{"formula": "BCu₂InSe₄", "sg": "I4̄, tetragonal", "xc": "PET-OMAD-S (machine-learned potential)", "heat of formation [eV/atom]": -0.2}
{"formula": "MgP₂", "sg": "I4₁22, tetragonal", "xc": "LDA", "V/N [Å³ per atom]": 21}
{"formula": "CaGe2O5", "sg": "P-1", "case": "+2% biaxial strain in the (100) plane, other dimensions held", "xc": "PET-OMat-S (machine-learned potential)", "lowest ω_opt(Γ) (< 0 if imaginary) [cm⁻¹]": 83.49}
{"formula": "Al₂RuY", "sg": "Cmcm, orthorhombic", "case": "in the YCoAl₂ lattice", "xc": "PBEsol", "calculated bandgap [eV]": 0.0}
{"formula": "RhVZn", "sg": "P4/nmm, tetragonal", "case": "(001)-plane biaxial strain: -3%", "xc": "r2SCAN", "strain along the (001) plane normal [%]": 4.367}
{"formula": "cubic AsB", "xc": "HSE06", "calculated bandgap [eV]": 1.8, "experiment": "band gap = 1.82 eV (zincblende)"}
{"formula": "IrTa₂W₂", "sg": "I4/mmm, tetragonal", "xc": "PBEsol", "electronic DOS in a window of about ±0.2 eV centered on the Fermi energy [states/eV per atom]": 0.755, "Voigt–Reuss–Hill shear modulus [GPa]": 86.15, "Hill-averaged Young's modulus [GPa]": 234.9, "elastic stiffness c11 [GPa]": 371.0, "elastic stiffness c12 [GPa]": 281.6, "elastic stiffness c13 [GPa]": 212.8}
{"formula": "Pb₂PdPt₂", "sg": "R3̄m, rhombohedral", "xc": "PET-OMat-S (machine-learned potential)", "elastic stiffness c44 [GPa]": 30.64, "Voigt-Reuss-Hill Poisson ratio ν_VRH": 0.417, "polycrystalline longitudinal elastic wave velocity vl [km s⁻¹]": 2.958, "isotropic aggregate VS [km s⁻¹]": 1.113, "ΘD (elastic) [K]": 134.8}